When the gas-phase protolysis Mo(CH2CHCH2)Cp(CO)2 + CH3OH → Mo(CH3O)Cp(CO)2 + CH3CHCH2 is calculated with transition-state theory with Eckart tunneling on PW6B95-D3(BJ)//ωB97X-D3(BJ) (remark: the same calculation in ωB97M-V missed its lab check on rates; part of the path wasn't followed, so the barrier may be higher), the log10 k$_{HPL}$ at 100 °C (k in cm³/molecule/s) is -27.7, the log10 k$_{HPL}$ at 200 °C (k in cm³/molecule/s) is -24.9, the log10 k$_{HPL}$ at 300 °C (k in cm³/molecule/s) is -23.1 and the log10 k$_{HPL}$ at 400 °C (k in cm³/molecule/s) is -21.8.

When the reaction Ir(CH2CHCH2)(CO)* → Ir(CO)* + CH2CHCH2* on Al/Ir-terminated IrAl(110) is calculated with rev-vdW-DF2, the d$_{TS}$(Ir-C), breaking bond is 3.19 Å, the rigid-slab imaginary frequency at the first-order saddle point, given as a positive number is 72 cm⁻¹, the net Bader charge on the adsorbate in the activated complex is -1.17 e and the zero-point vibrational energy correction to the forward reaction barrier is -0.04 eV.